DFT results

ordered Zn0.25Cd0.75Te0.75Se0.25 [R3m, No. 160]
functional: hybrid DFT (HSE06)
remark: doubtful: it includes the strain energy of another functional's geometry
energy of mixing from ZnCd3Te4 and ZnCd3Se4 in the P-43m structure: 11.99 meV/atom